Computed values

- B2NAs (Pm): LDA cell volume per atom 9.9 A^3/atom
- Ga2Al2AsSb3 (R3m), -1.5% uniaxial strain along [0001]: r²SCAN CBM effective mass 0.17 mₑ
- Zr2Au2K2PN3 (Fmm2, No. 42): PBEsol (remark: doubtful) CBM effective mass 0.23 mₑ
- Re3B (Cmcm, No. 63), under uniaxial strain of -1% in the [100] direction: PBE theoretical energy gap 0.00 eV; vs expt.: unstrained Re3B (Cmcm): band gap 0 eV (a metal, no gap)
- ZnZr2Hf (Fm-3m, No. 225): PBE minimum optical phonon frequency ω_min at the Γ point (imaginary modes negative) 119.6 cm⁻¹
- VNb4N5 (P-6m2, No. 187), (0001) biaxial strain, ε = -2%: PBEsol (0001) out-of-plane strain 0.785 %
- LuAlO3 (P3m1, No. 156): PBEsol theoretical energy gap 2.52 eV
- AlBiO3 (R3m, No. 160), (0001) biaxial strain, ε = -1.5%: r²SCAN (remark: doubtful) maximum distance from O to its first-shell neighbors 1.954 Å